Task: estimate the DFT-HSE06 result for interstitial Pt in zinc-blende GaAs in F-43m (neutral).
Answer: interatomic separation r(Pt-Ga) for the 3 Ga atoms closest to Pt 2.48 Å and interatomic separation r(Pt-As) for the 3 As atoms closest to Pt 2.51 Å